{"formula": "Ti diffusion along the coincidence interface of Mo(001) with TiN(001)", "case": "8:9 surface unit cells, twist angle 45°, in-plane strain in TiN of -0.7% and -0.7%", "xc": "RPBE", "remark": "the same calculation in r2SCAN missed its lab check; an idealized interface", "substitutional Ti energy relative to the most stable Ti site there [eV]": 0.00, "energy of substitutional Ti paired with an Mo-site vacancy, relative to the lowest-energy Ti state there [eV]": 0.53, "ΔE_int for Ti (interstitial or interstitialcy, relative to the most stable Ti state there) [eV]": 1.81}
{"formula": "rhombohedral MoS2", "case": "Rh_Mo center", "xc": "HSE06", "remark": "a charge may not be stable", "lowest thermodynamically stable charge state [e]": -2}
{"formula": "silicon nitride wet-etch step in which two HF molecules cleave the Si-N bond of the model cluster Si(NH2)F2-N(SiH3)2 in water", "case": "extra explicit H2O: 3, etchant: 1 mol/L, preassociated, mechanism: associative", "xc": "ωB97M-V/SMD//B3LYP-D4", "remark": "this method missed its lab check", "electronic energy of TS4 (Si–N bond cleavage) relative to the separated reactants [kJ mol⁻¹]": -143.6, "E_elec(PC) rel. to isolated reactants [kJ mol⁻¹]": -196.2}
{"formula": "N vacancy with added O near the HfO2/GaN(0001) interface", "case": "depth 1.5 Å in the GaN, Ga-polar (0001) face against HfO2, interface 1", "xc": "TASK", "remark": "one site in one model; shallow levels aren't counted; its depth differs with its charge", "equilibrium trap charge state with the Fermi level at E_v of GaN [e]": 1, "lowest-energy charge state with the Fermi level at the GaN CBM [e]": -1}
{"formula": "NH3-mediated Si–N bond hydrolysis in Si(CH3)(NH2)2–NHSiH3 (SiCN cluster model) in water", "case": "3 additional explicit water molecules, 1 M etchant, associative mechanism", "xc": "r2SCAN-D4/SMD//B3LYP-D4", "remark": "this method missed its lab check", "reactant-complex free energy at 25 °C, referenced to the free reactants [kJ mol⁻¹]": 10.4, "Gibbs energy change from the separated reactants to the first intermediate (adduct) at 25 °C [kJ mol⁻¹]": 64.3, "free energy of intermediate 2 (an adduct) with respect to the isolated reactants at 25 °C [kJ mol⁻¹]": 3.1, "free energy of adduct intermediate IM3 with respect to the isolated reactants at 25 °C [kJ mol⁻¹]": 35.4, "ΔG(separated reactants → adduct Int4) at 25 °C [kJ mol⁻¹]": 20.3, "Gibbs free energy of the product complex relative to the separated reactants at 25 °C [kJ mol⁻¹]": -35.7}
{"formula": "amorphous AlOF model", "case": "ligand transfer F* + SiHCl(CH3)2 → H* + SiFCl(CH3)2, which hands H to a top Al atom (originally bonded to 4 F and 2 O), 1.39 nm² supercell", "xc": "RPBE//r2SCAN+rVV10", "remark": "r2SCAN+rVV10 missed its lab check on barriers; a lower path may exist; one site of one small amorphous model; the barrier may be largely the molecule's release from another site; the starting site has a lower form", "forward activation barrier starting from the adsorbed reactant [eV]": 1.86, "saddle-point energy relative to the separated reactants [eV]": 1.94, "E_TS − E_products(ads) [eV]": 0.31}
{"formula": "(101) surface of α-cristobalite SiO2 with 4.9 Q³ silanols/nm²", "case": "band of the O-H stretch of weakly hydrogen-bonded OH bonded to Si (2 modes per cell) at the reacting site after the step O-SiMe3* + HfCl4 → O-HfCl3* + SiMe3Cl (earlier: SiMe3(NMe2) binds at O-H and loses NMe2 as HNMe2), 1.6 nm² surface cell", "xc": "PBEsol", "remark": "such values missed their lab check in r2SCAN+rVV10; the product may have lower forms", "intensity-weighted band center in the harmonic approximation [cm^-1]": 3601}
{"formula": "phosphorus-doped P6₃mc GaN with 1.39% substitution on the nitrogen sublattice (6.1×10²⁰ dopant atoms/cm³)", "case": "periodically repeated neutral dopants, lattice constants fixed at the undoped r2SCAN values, no SOC", "xc": "LAK on r2SCAN geometries", "remark": "the same calculation in HSE06 missed its lab check; other states lie between the host-like edges", "computed shift in bandgap energy from the undoped to the doped crystal (host-like band edges) [eV]": -0.002}
{"formula": "monoclinic (P21/c) HfO2 with N on 3.12% of the anion sites and compensating vacancies on 1.56% of the O sites", "case": "clamped to the polar phase's (001) plane at -2% biaxial strain, in its own lowest orientation, Hf32O61N2 cell", "xc": "LDA", "remark": "not checked against measurements", "shortest axis of the pseudocubic unit cell [Å]": 4.880, "b_pc (a_pc ≤ b_pc ≤ c_pc) [Å]": 5.075, "longest cell edge in the pseudocubic setting [Å]": 5.307}
{"formula": "SiO2-covered Si(001) (model #3)", "case": "added B atom (bonded to 3 Si at 1.98 to 2.04 Å; 1.2 Å into the Si from the interface) at a Si dangling bond (backed by three Si, a centre of the Pb family) with B in place of the Si (charge 0; 1.2 Å into the Si from the interface) in a stack", "xc": "HSE06", "remark": "one small model of the interface", "IAO-derived net atomic charge q(B) in the ground state [e]": -0.51}
{"formula": "intermetallic LiRh3", "sg": "Imm2, no. 44", "xc": "PBEsol + Boltzmann transport", "remark": "the same calculation in r2SCAN missed its lab check", "a-axis electron mean free path at 295 K, ρλ/ρ_ph [nm]": 6.16, "λ_b at 295 K, electron mean free path from (ρλ)_b/ρ_ph,b [nm]": 5.07, "electron mean free path λ along c at 295 K, from the ρλ product and the phonon-limited resistivity [nm]": 5.79, "electron mean free path along [100], weighted by contribution to the current, at 295 K [nm]": 6.95, "current-weighted electron mean free path along the b axis at 295 K [nm]": 5.70, "c-axis electron mean free path at 295 K (current-weighted average) [nm]": 6.38}
{"formula": "clean Mo(110) surface", "case": "C atom (bonded to H, 2 C and Mg, and to Mo of the surface; one of 2 alike) of intact adsorbed MgCp2, surface coverage 0.89 nm⁻²", "xc": "r2SCAN ΔSCF on r2SCAN+rVV10 geometries", "remark": "not checked against measurements; partly dissociated, with a bond stretched by over 18%", "core-level C 1s binding-energy shift (relative to C bonded to H, 2 C and Mg in gaseous MgCp2, after adding the adsorbate-free surface's work function) [eV]": -1.07, "initial-state part of the C 1s shift (relative to C bonded to H, 2 C and Mg in gaseous MgCp2, after adding the adsorbate-free surface's work function) [eV]": 1.72, "final-state (screening) part of the C 1s shift (relative to C bonded to H, 2 C and Mg in gaseous MgCp2, after adding the adsorbate-free surface's work function) [eV]": -2.79}
{"formula": "reaction Ru(hfac)2(CO)2* → Ru(hfac)2(CO)* + CO* on Ru(0001) precovered with 3.8 NH per nm²", "case": "1.59 nm² cell, hfac: hexafluoroacetylacetonate", "xc": "r2SCAN+rVV10//rev-vdW-DF2", "remark": "the same calculation in rev-vdW-DF2 missed its lab check on clean surfaces' barriers; the top lies below the separated reactants or products", "barrier height from the adsorbed reactant to the transition state [eV]": -0.01, "change in transition-state energy from the clean surface, with both energies relative to the gas [eV]": 0.30}
{"formula": "one Co adatom on 0.25 ML N/Cu(111)", "xc": "RPBE", "remark": "not checked against measurements; the adatom is metastable, as it's lower once it enters or rearranges the surface; it may sink or react before it hops; functionals disagree on its spin; the added element's arrangement is assumed", "hopping barrier along the easiest diffusion direction [eV]": 0.847}
{"formula": "clean Co(0001) surface", "case": "etch step SF6(g) → F (on 3 Co) + SF5 (on 2 Co), where the SF5 is held only through its F, with no bond from its S to the surface (SF6 breaking its S-F bond), 0.84 nm² supercell", "xc": "transition-state theory on r2SCAN+rVV10", "remark": "not checked against measurements; a lower path may exist", "log10 of the rate per vacant site in s⁻¹ for barrier crossing from the gas phase, 1 Torr and 25 °C": 2.5, "log10 of the rate per vacant site in s⁻¹ for barrier crossing from the gas phase, 1 Torr and 250 °C": 3.1, "log10 of the rate per vacant site in s⁻¹ for barrier crossing from the gas phase, 1 Torr and 600 °C": 3.7, "log10 of the surface reaction rate constant in s⁻¹ at 25 °C, from the adsorbed state": 8.6, "log10 of the surface reaction rate constant in s⁻¹ at 250 °C, from the adsorbed state": 10.8, "log10 of the surface reaction rate constant in s⁻¹ at 600 °C, from the adsorbed state": 12.0}
{"formula": "gaseous NiF2", "case": "name: nickel difluoride", "xc": "binary-encounter-Bethe (BEB) theory on G0W0 levels//ωB97X-D3(BJ)", "remark": "not checked against measurements", "peak total electron-impact ionisation cross-section [Å²]": 5.67, "electron energy at the peak of the ionisation cross section [eV]": 128}
{"formula": "gallium nitride GaN", "case": "Be_Ga–Be_Ga center, lowest-energy configuration for each charge state", "xc": "HSE06", "remark": "not checked against measurements", "V_rel (q = -1, E_F = VBM) [Å3]": -10.4, "defect relaxation volume in charge state -1 at E_F = E_CBM [Å3]": -16.5, "formation energy shift per percent of tensile biaxial (001) strain, q = -1, at E_F = E_V [meV/%]": 281, "strain derivative of the defect formation energy for uniaxial stress along [100] (tensile strain positive), charge state -1, E_F at the VBM, minimum over defect orientations [meV/%]": 94, "maximum strain derivative of the defect formation energy over orientations, uniaxial tension along [100], charge state -1, Fermi level at the VBM [meV/%]": 98}
{"formula": "reaction ScCp3* → Sc(cyclo[CCHCHCHCH])Cp2* + H* on Al/Sc-terminated Al3Sc(111) precovered with 3.4 C2H5 per nm²", "case": "supercell area of 2.03 nm²", "xc": "rev-vdW-DF2", "remark": "the surface itself rearranges; the layer rearranges into a higher form than its reference, and a lower one may exist", "C-H bond length in the transition state (breaking bond) [Å]": 1.64, "imaginary frequency of the transition state (magnitude, rigid slab) [cm^-1]": 755, "net Bader charge on the adsorbate in the activated complex [e]": -1.05, "change in forward activation energy on including zero-point energy [eV]": -0.18}
{"formula": "rearranged form of amorphous Al2O3 with F", "case": "one impact of a neutral 35 eV Ar atom, incident along the normal, on a line that passes 1.32 Å from F 0.7 Å above the top and 1.45 Å from Al 0.5 Å below the top, slab at 0 K, depths below the host's highest atom, negative above it", "xc": "r2SCAN molecular dynamics", "remark": "one trajectory, not a mean; a learned potential made the glass", "projectile–nearest-atom separation at 1 fs [Å]": 3.22, "projectile–nearest-atom separation at 6 fs [Å]": 2.64, "projectile–nearest-atom separation at 11 fs [Å]": 2.12, "projectile–nearest-atom separation at 16.1 fs [Å]": 1.77, "projectile–nearest-atom separation at 21.4 fs [Å]": 1.82, "projectile–nearest-atom separation at 27.1 fs [Å]": 1.89}
{"formula": "SiF2I2* dissociation to SiFI2* and F* on Mo/Si-terminated t-MoSi2(110)", "xc": "r2SCAN+rVV10//rev-vdW-DF2", "remark": "the same calculation in rev-vdW-DF2 missed its lab check; the barrier may be too low, as DFT didn't follow the whole path", "barrier height from the adsorbed reactant to the transition state [eV]": 0.86, "transition-state energy relative to the gas-phase reactant [eV]": -1.24}
{"formula": "low-density amorphous structure of InGaZnO4 at 5.53 grams per cubic centimetre", "case": "O atom (of a hydroxyl; neighbours In at 2.15 Å (which has 6 O), In at 2.19 Å (6 O), In at 2.48 Å (6 O); H at 0.964 Å; 0.96 Å from the defect) at interstitial H (charge +1; as a hydroxyl; nearest metals In at 2.6 Å, Zn at 2.7 Å, In at 2.8 Å, Ga at 3.0 Å and In at 3.1 Å), broadened by 1 eV, energy scale aligned to the experimental peak of ZnO", "xc": "LAK with a full core hole on r2SCAN geometries", "remark": "not checked against measurements; a learned potential made the glass", "peak absorption cross section at the oxygen K edge (1st peak out of 2) [Mb]": 1.27, "oxygen K-edge photoabsorption cross section at peak 2 of 2 [Mb]": 0.83}
{"formula": "In-Ga-O in the amorphous phase (In:Ga at. ratio 2:1)", "case": "H atom (neighbours Ga at 1.75 Å (which has 4 O), Ga at 1.77 Å (4 O); nearest O at 2.56 and 2.69 Å) at an O vacancy holding two H (charge +2; as one H on metal and a hydroxyl; the missing O was bonded to 1 In and 2 Ga; nearest metals Ga at 1.8 Å, Ga at 2.0 Å, In at 2.6 Å, In at 3.3 Å and In at 3.3 Å)", "xc": "LAK on r2SCAN geometries", "remark": "such values missed their lab check, which had only other elements; a learned potential made the glass; includes a lasting rearrangement of the glass", "NQCC C_Q for ²H [MHz]": 0.075, "asymmetry parameter of the nuclear quadrupole interaction": 0.08}
{"formula": "gaseous Ta(NEtMe)2", "case": "name: bis(ethylmethylamido)tantalum", "xc": "G0W0@ωB97X-D3(BJ)//ωB97X-D3(BJ)", "remark": "not checked against measurements", "negative of the energy of occupied level 1 relative to vacuum, counted from the highest, degenerate levels grouped [eV]": 5.5, "negative of the energy of occupied level 2 relative to vacuum, counted from the highest, degenerate levels grouped [eV]": 5.9, "negative of the energy of occupied level 3 relative to vacuum, counted from the highest, degenerate levels grouped [eV]": 6.2, "negative of the energy of occupied level 4 relative to vacuum, counted from the highest, degenerate levels grouped [eV]": 8.4, "negative of the energy of occupied level 5 relative to vacuum, counted from the highest, degenerate levels grouped [eV]": 9.0, "negative of the energy of occupied level 6 relative to vacuum, counted from the highest, degenerate levels grouped [eV]": 11.3}
{"formula": "bare Ni(111)", "case": "ordered monolayer of the alcohol C8H18O (R-OH → RO* + ½ H2, R = octyl), 3.85 molecules per nm², 1 per cell", "xc": "rev-vdW-DF2", "remark": "not checked against measurements; uncertain by about 0.2 μB", "spin moment change Δm_s of the FM slab on coating [μB per molecule]": 0.1}
{"formula": "decomposition of surface-bound SiH2I2 to surface-bound SiHI2 and H on Si-terminated PtSi(011) (b < a < c) bearing an I precoverage of 6.3 per nm²", "case": "supercell area of 1.58 nm²", "xc": "rev-vdW-DF2", "remark": "not checked against measurements; the surface itself rearranges", "surface reaction energy ΔE, each adsorbate in its own cell [eV]": 0.72}
{"formula": "reactant complex of the gas-phase ligand exchange Nb((CH3)3CN)(N(CH3)2)3 + Al(CH3)2Cl → Nb((CH3)3CN)(N(CH3)2)2Cl + Al(N(CH3)2)(CH3)2", "case": "S = 0", "xc": "PBE0-D3(BJ)//ωB97X-D3(BJ)", "remark": "not checked against measurements", "298 K enthalpy referenced to the isolated reactants [kJ mol⁻¹]": -149.7}
{"formula": "(-111) face of monoclinic-phase HfO2 hydroxylated to 2.3 terminal and 2.3 bridging OH nm⁻² with 2.3 coadsorbed H2O nm⁻²", "case": "C atom (bonded to 2 H, O and C) of intact adsorbed EtOH, surface coverage 0.76 nm⁻²", "xc": "r2SCAN ΔSCF on r2SCAN+rVV10 geometries", "remark": "not checked against measurements", "C 1s CLS relative to the free EtOH molecule, C bound to 2 H, O and C [eV]": -0.38, "initial-state part of the C 1s shift (relative to C bonded to 2 H, O and C in gaseous EtOH) [eV]": 0.93, "final-state (screening) part of the C 1s shift (relative to C bonded to 2 H, O and C in gaseous EtOH) [eV]": -1.31}
{"formula": "monoclinic Ga2O3 (β phase, C2/m) with a substitutional Nb density of 6.3×10²⁰/cm³ (1.67% of the Ga lattice sites)", "case": "periodic supercell, dopant charge state q = 0, site next to 6 O, undoped r2SCAN cell parameters, site point group m, SOC not included", "xc": "LAK on r2SCAN geometries", "remark": "not checked against measurements; dopant states pin the Fermi level, so the carrier count is an estimate", "fraction of the conduction band edge state on niobium [%]": 1.0, "conduction-band-edge spin splitting ΔE_c (minority − majority) [eV]": -0.001}
{"formula": "the aqueous cleavage of the Sc-N bond of Sc(OH)2(H2O)-NHSc(OH)2(H2O) (a cluster model of ScN) by acid hydrolysis with H3O⁺", "case": "3 further explicit waters, etchant at 1 mol/L, hydrolysis", "xc": "ωB97M-V/SMD//B3LYP-D4", "remark": "this method missed its lab check; the metal has fewer neighbors than in many solids, so may react far more easily than its film; the metal may hold too few waters; ωB97M-V's barriers on metals are below measured ones; forms with a further bridge, which can be much lower, were left out", "gas-phase electronic contribution to ΔG‡ at 25 °C [kJ mol⁻¹]": 33.5, "continuum solvation correction ΔΔG_solv to the free-energy barrier at 25 °C [kJ mol⁻¹]": 19.6, "zero-point vibrational energy (ZPVE) contribution to the Gibbs energy of activation at 25 °C [kJ mol⁻¹]": -1.1, "thermal enthalpy contribution to the Gibbs free energy of activation at 25 °C [kJ mol⁻¹]": -3.4, "entropic contribution (−TΔS‡) to the Gibbs free energy of activation at 25 °C [kJ mol⁻¹]": 6.8}
{"formula": "Ga-Zn-O in the amorphous phase (Ga:Zn at. ratio 2:1)", "case": "O atom (neighbours Ga at 1.86 Å (which has 4 O), Ga at 1.89 Å (4 O), Ga at 2.00 Å (4 O); 2.62 Å from the defect) at an O vacancy (charge +1; the missing O was bonded to 2 Ga and 1 Zn; nearest metals Ga at 1.6 Å, Zn at 1.8 Å, Ga at 3.1 Å, Zn at 3.3 Å and Ga at 3.5 Å)", "xc": "r²SCAN", "remark": "not checked against measurements; a learned potential made the glass; this form is never the stable one in HSE06", "isotropic component of the ¹⁷O hyperfine tensor [MHz]": -86.0, "smallest-magnitude ¹⁷O A-tensor principal component [MHz]": -79.0, "intermediate-magnitude principal value of the ¹⁷O hyperfine tensor [MHz]": -79.0, "principal ¹⁷O hyperfine coupling constant of largest magnitude [MHz]": -99.0}
{"formula": "MoO2Cl2 adsorbed on fluorinated monoclinic ZrO2(001), with 7.5 bridging F per nm²", "case": "coverage 0.93 per nm², intact", "xc": "r2SCAN+rVV10", "shortest adsorbate–surface Cl–Zr distance [Å]": 2.61, "shortest adsorbate–surface O–Zr distance [Å]": 2.25, "shortest adsorbate–surface Mo–O distance [Å]": 1.94, "maximum adsorption-induced Mo–Cl bond length change [Å]": 0.395, "maximum adsorption-induced Mo–O bond length change [Å]": 0.080}
{"formula": "4H-SiC", "sg": "P63mc", "case": "C on Si's site next to F on C's site, 4H polytype, charge -3, on the Si site with 4 C at 1.89 to 1.90 Å", "xc": "r²SCAN", "QTAIM charge of a single C atom 1.4 Å away from the defect centre [e]": -1.50, "QTAIM charge of a single C atom 2.4 Å away from the defect centre [e]": -2.61, "mean Bader charge on 2 C atoms at 2.5 Å from the defect centre [e]": -2.62, "mean Bader charge on 3 Si atoms at 2.6 Å from the defect centre [e]": 2.74, "QTAIM charge of a single Si atom 3.0 Å away from the defect centre [e]": 2.74, "mean Bader charge on 3 Si atoms at 3.1 Å from the defect centre [e]": 2.74}